First-principles data

When the reaction O-H* + TaCl5 → O-TaCl4* + HCl at a full inhibitor layer of (dimethylamino)trimethylsilane (bound by SiMe3(NMe2) + H* → SiC3H9* + C2H7N; 2.8 per nm²) on amorphous SiO$_{2}$ with 4.1 OH per 100 Å² of surface (1.45 nm² periodic slab model) is calculated with r²SCAN+rVV10 (remark: one patch of a glass that a learned potential made; the slab has a lower form), the H–Cl distance of the forming or breaking bond in the activated complex is 1.36 Å, the Ta–O distance of the forming or breaking bond in the activated complex is 2.08 Å, the O–H distance of the forming or breaking bond in the activated complex is 1.52 Å and the Ta–Cl distance of the forming or breaking bond in the activated complex is 2.94 Å.
When the reaction O-H* + MoCl5 → O-MoCl4* + HCl at a full inhibitor layer of acetic acid (bound by AcOH + OH* → C2H3O2* + H2O; 5.6 per nm²), less one molecule per cell, on model native oxide of Cu: Cu$_{2}$O(100), bridging OH coverage 5.6 per nm² (1.43 nm² periodic slab model) is calculated with r²SCAN+rVV10 (remark: an unconfirmed saddle), the H–Cl distance of the forming or breaking bond in the activated complex is 1.39 Å, the Mo–O distance of the forming or breaking bond in the activated complex is 1.97 Å, the O–H distance of the forming or breaking bond in the activated complex is 1.55 Å and the Mo–Cl distance of the forming or breaking bond in the activated complex is 2.57 Å.